Q: What does HISS give for the complex formed by Sn incorporated on the Ga sublattice and a Zn-site vacancy (SnGa–VZn) in InGaZnO4 (indium gallium zinc oxide) [P2/m] (with its cations ordered, net spin 1 μB at charge 0 and 0 μB at charge -1) (remark: one charge is never the lowest (negative U); such barriers missed their lab check, and real ones can be far lower)?
A: The classical thermal barrier for electron capture from the 1D configuration-coordinate model, starting charge state 0 is 0.31 eV, the activation barrier for capture of an electron at charge 0, Marcus model is 0.37 eV and the activation barrier for capture of a hole at charge -1, Marcus model is 0.01 eV.

Q: What does HISS give for an O vacancy with added H near the interface of amorphous HfO2 on amorphous SiO2 (model 2) (1.0 Å into the amorphous HfO2 from interface 1) (remark: one site in one model; not checked against measurements)?
A: The Eb(H) at constant q = +1 (vs. free H atom, Eb > 0 means bound) is 3.85 eV and the detachment energy of hydrogen as a free atom when the Fermi level lies at the conduction band edge of amorphous HfO2 is 1.96 eV.

Task: estimate the RPBE//rev-vdW-DF2 result for the reaction ScI3* + Al* → ScI2* + AlI* on Al/Sc-terminated Al3Sc(111) precovered with 16.4 Al per nm² (1.16 nm² cell) (remark: the surface itself rearranges; the layer rearranges into a lower form than its reference; an adsorbed state may be short-lived; a lower minimum lies just before the saddle).
Answer: transition-state energy relative to the separately adsorbed reactants 0.63 eV

Task: estimate the r2SCAN on HSE06 geometries result for Pt incorporated on the Al sublattice (PtAl) in AlN (aluminum nitride) (charge -2, spin 1/2, about C1 symmetry, nucleus: Pt with 3 N at 2.06 to 2.18 Å, part of the defect and with the most spin) (remark: transition-metal guests' couplings missed their lab check; the orbital term is left out, and may be large; in a test radical the isotropic part was over 25% off the all-electron value).
Answer: b(¹⁹⁵Pt) (A∥ = a_iso + 2b) -250 MHz

Q: What does DD-PBE0 on HSE06 geometries give for the complex formed by La incorporated on the Zr sublattice and Si incorporated on the Zr sublattice (LaZr–SiZr) in m-ZrO2 (charge 0, spin 1/2, about C1 symmetry, nucleus: Zr with 7 O at 2.06 to 2.28 Å, 2.19 Å from the atom with the most spin) (remark: a lower, rearranged state exists; the isotropic part lacks core polarization)?
A: The ⁹¹Zr anisotropic hyperfine coupling constant b (A∥ = a + 2b) is -1.44 MHz.

Task: estimate the HSE06 on r2SCAN geometries result for an O atom (bonded to 2 Ga and 1 Zn; 2.68 Å from the defect) at an O vacancy (charge 0; the missing O was bonded to 3 Ga; nearest metals Ga at 1.6 Å, Ga at 1.7 Å, Ga at 2.3 Å, Ga at 3.2 Å and Ga at 3.3 Å) in amorphous Ga-Zn oxide (Ga:Zn = 5:1) (remark: such values missed their lab check; a learned potential made the glass; includes a lasting rearrangement of the glass).
Answer: C_Q(¹⁷O) 6.42 MHz

Task: estimate the PBE0-D3(BJ)//ωB97X-D3(BJ) result for the gas-phase ion-pair formation e⁻ + Ti(CH2tBu)Cl3 → Ti(CH2tBu)Cl2⁺ (rearranged) + Cl⁻ + e⁻ (remark: not checked against measurements).
Answer: thermochemical onset at 0 K 7.60 eV

Task: estimate the rev-vdW-DF2 result for the band of the bend of OH bonded to Hf and Si (the lower in wavenumber of 2 such; one mode per cell) at the reacting site before the step Hf-O-H* + InMe3 → Hf-O-InMe2* + CH4 (earlier: HfCl4 binds at O-H and loses Cl as HCl, then H2O replaces the grafted group's Cl with OH, releasing HCl (three times)) on Q³ α-cristobalite SiO2(101) surface (4.9 SiOH nm⁻²) (1.6 nm² cell) (remark: such values missed their lab check in r2SCAN+rVV10; less sure, as it couples to atoms that were held).
Answer: wave number (harmonic) 499 cm^-1

Task: estimate the optB86b-vdW on r2SCAN geometries result for Ru diffusing by the vacancy mechanism in TiSi2 (titanium silicide) [Cmcm] (on Ti's site, paired with a vacancy of Ti, axes a < c < b) (remark: not checked against measurements).
Answer: vacancy–solute binding energy, positive for attraction 0.11 eV

Q: What does r²SCAN give for an In atom (bonded to 6 O; 2.72 Å from the defect) at an O vacancy (charge +2; the missing O was bonded to 3 In and 1 Ga; nearest metals In at 2.1 Å, Ga at 2.4 Å, In at 2.5 Å, In at 2.7 Å and Ga at 3.3 Å) in amorphous indium gallium oxide with an atomic In:Ga ratio of 3:1 (remark: not checked against measurements; a learned potential made the glass; without the cell's charged background, about 0.2 eV higher per unit of positive charge; with the core hole its sign may differ)?
A: The initial-state contribution to the In 1s binding energy shift from the average over In atoms in the defect-free film is -0.10 eV and the change in the atom's initial-state In 1s binding energy on introducing the defect is -0.08 eV.

Q: What does HSE06 give for the complex formed by In incorporated on the Ga sublattice and Mg incorporated on the Ga sublattice (InGa–MgGa) in beta-Ga2O3 [C2/m] (charge 0, spin 1/2, on the Ga site with 6 O at a mean 2.00 Å and the Ga site with 6 O at a mean 2.00 Å, about C1 symmetry, nucleus: O with 3 Ga at 1.84 to 1.96 Å, 3.05 Å from the atom with the most spin)?
A: The ¹⁷O HFC principal value Aii (lowest in magnitude) is 0.01 MHz, the ¹⁷O A-tensor eigenvalue of intermediate magnitude is 0.12 MHz, the largest-magnitude principal value of the ¹⁷O hyperfine tensor is -11.3 MHz and the core-polarization contribution to the ¹⁷O isotropic hyperfine coupling constant is 2.95 MHz.

Task: estimate the GGA-PBEsol result for a 4-atom Pd cluster on θ-TaN(0001) with a full layer of NH in the sites of the next N (lowest heaped or upright form) (remark: an idealized termination).
Answer: shortest intracluster Pd–Pd distance 2.54 Å, shortest bond length to surface H 2.11 Å, Bader charge transfer from the cluster to the support (positive when the cluster loses electrons) -0.01 e, net spin magnetisation of the cluster by Hirshfeld partitioning 0.6 Bohr magnetons and cluster–substrate binding energy excluding the relaxation of the detached cluster (positive = bound) 1.74 eV

Task: estimate the ωB97M-V/C-PCM//B3LYP-D4 result for the aqueous oxidation of the Si-Sb bond of SiH2(OH)-SbH2 (a cluster model of antimony-doped silicon) by H2SO5 (3 further explicit waters, etchant at 1 mol/L, its parts already together, an alternative to the lowest path found, multistep oxidation) (remark: this method missed its lab check).
Answer: activation free energy at 25 °C (largest rise from the reactants or any earlier minimum) 88.0 kJ/mol

Task: estimate the rev-vdW-DF2 result for an ordered monolayer of the phosphonic acid C18H39O3P (R-PO(OH)2 → RPO3H* + ½ H2, R = octadecyl) on bare Ni(111) substrate (remark: not checked against measurements; a small difference, which magnifies errors).
Answer: reaction energy per additional molecule as coverage goes from 3.21 to 3.85 nm⁻² (negative if favourable) -2.4 eV and reaction energy per additional molecule as coverage goes from 3.85 to 4.81 nm⁻² (negative if favourable) -3.0 eV

Q: What does r²SCAN give for a Ga atom (with a share of the trapped electrons; neighbours O at 1.88, 1.89 and 1.95 Å; nearest metal Zn at 2.46 Å; 1.91 Å from the defect) at an O vacancy (charge 0; the missing O was bonded to 1 Ga and 3 Zn; nearest metals Zn at 1.2 Å, Ga at 1.9 Å, Zn at 2.3 Å, Zn at 2.6 Å and Zn at 3.6 Å) in In-Ga-Zn oxide (amorphous, 2:1:2 metal atomic ratio) (remark: such values missed their lab check; a learned potential made the glass)?
A: The ⁷¹Ga C_Q is 18.5 MHz and the ηQ is 0.65.

Q: What does ωB97M-V with measured sublimation enthalpies give for the reaction Pt(acac)2(g) + 6 HCOOH(g) → Pt(s) + 16 CO(g) + 13 H2(g) (acac: acetylacetonate) (remark: this method missed its lab check)?
A: The ΔHr at 298 K is 12.12 eV.

Q: What does r²SCAN give for Cu substituting for Si at the coincidence interface of Si-terminated CoSi2(111) with bcc Ta(110) (substituting on the most compressed Si site, one solute atom per 1.22 nm², matched at 5:8 surface cells, rotated by 24.7°, Ta strained by 0.5% and -1.5%) (remark: not checked against measurements; an idealized interface, with no sites tried inside the Ta)?
A: The E_seg relative to a substitutional site in bulk CoSi2 (negative if bound) is -0.42 eV.

Q: What does DD-PBE0 on HSE06 geometries give for Ca on Sn's site in rutile SnO2 [P42/mnm] (charge 0, spin 1, about C2v symmetry, nucleus: Sn with 6 O at 2.04 to 2.07 Å, 4.73 Å from the atom with the most spin, mean of 4 alike)?
A: The spin density integrated over the atom's Voronoi cell is 0.000 electrons.

Task: estimate the r2SCAN+rVV10 result for the etch step (*N)2SiF2 + H(g) → (*N)SiHF2 + *N• (H• breaking the Si-N back bond, from the Si side; once the site has reacted with 1 HF) on a-Si3N4 (4.3 F nm⁻², 4.3 NH nm⁻²) (at a site with one Si that starts bonded to F at 1.58, F at 1.58, N at 1.72 and N at 1.74 Å, whose 1.74 Å bond breaks, 1.16 nm² cell) (remark: not checked against measurements; its edge-sharing tetrahedra may be unusually reactive; one patch of a glass that a learned potential made; one site of one small amorphous model; the surface is metastable, as it has a lower form).
Answer: product energy minus the sum of the isolated reactant energies 0.00 eV

Task: estimate the result of a mean-field microkinetic model on rev-vdW-DF2 (worse than guessing on published processes) for thermal ALD of MoSi2 on Si-terminated hexagonal MoSi2(10-11) from MoH2Cp2, then SiH2I2 (doses: 10 Pa for 2 s then 100 Pa for 10 s, with 5 s purges) (remark: this model missed its lab check; growth from the precursor alone may be false; the model has no sink for the precursor's carbon, so any that stays limits growth; some by-products' volatility is assumed; saturation is unsure, as dense layers rebuild the surface; no growth of MoSi2; that may be false, as this functional puts deposition too far uphill).
Answer: net Mo deposition per ALD cycle at 100 °C 0.00 atoms/nm² and net Si deposition per ALD cycle at 100 °C 0.00 atoms/nm²

Q: What does r²SCAN give for an O atom (bonded to 1 In and 3 Zn; 3.39 Å from the defect) at an O vacancy with one H 3.4 Å away (charge -1; as H on metal; the missing O was bonded to 1 Ga and 2 Zn; the metals nearest to the vacant site are Zn at 1.6 Å, Zn at 1.7 Å, Zn at 2.1 Å, Zn at 2.2 Å and Zn at 3.3 Å) in In-Ga-Zn oxide (amorphous, 1:1:4 metal atomic ratio) (remark: not checked against measurements; a learned potential made the glass; it may ionize in a larger cell; metals trap two of the electrons, and in HSE06 such forms are almost never as stable as charge +1; includes a lasting rearrangement of the glass; without the cell's charged background, about 0.2 eV higher per unit of positive charge; with the core hole its sign may differ)?
A: The initial-state contribution to the O 1s binding energy shift from the average over O atoms in the defect-free film is -0.02 eV and the change in the atom's initial-state O 1s binding energy on introducing the defect is -0.13 eV.

Q: What does binary-encounter-Bethe (BEB) theory on G0W0 levels//ωB97X-D3(BJ) give for gaseous SiCl2(OSiMe3) (name: dichloro(trimethylsiloxo)silicon) (remark: not checked against measurements)?
A: The E(σ_max) for electron-impact ionization is 70 eV.

Task: estimate the r2SCAN ΔSCF on r2SCAN+rVV10 geometries result for a surface O atom (bonded to Si, and to W of the adsorbate; 1.1 Å below the adsorbate-free surface's top heavy atom) beside intact adsorbed WF6 on amorphous Si2N2O (NH2: 1.7 nm⁻², OH: 3.4 nm⁻², NH: 3.4 nm⁻²) (coverage 0.85 per nm²) (remark: its lab check passed, but had no case like this; one small patch, and a learned potential made the glass; the surface is metastable, as it has a lower form; a bond of the surface opens).
Answer: BE(O 1s) relative to E_vac of the surface prior to adsorption (single-line experimental calibration) 536.60 eV, O 1s BE shift from the substrate signal 0.25 eV, initial-state contribution to the O 1s core-level shift relative to the substrate peak 0.58 eV and final-state (screening) contribution to the O 1s binding energy shift from the substrate line -0.33 eV

Task: estimate the PBEsol on HSE06 geometries result for Al on Zn's site next to Cu on Zn's site in wurtzite ZnO [P63mc] (charge +1, spin 1/2, about Cs symmetry, nucleus: O with 1 Cu at 1.92 Å and 3 Zn at 1.99 Å, 1.92 Å from the atom with the most spin).
Answer: isotropic ¹⁷O hyperfine constant A_iso -29.3 MHz, ¹⁷O anisotropic HFCC A_aniso (A∥ = A_iso + 2A_aniso) -20.2 MHz, CQ(¹⁷O) -2.33 MHz and spin density integrated over the atom's Voronoi cell 0.123 electrons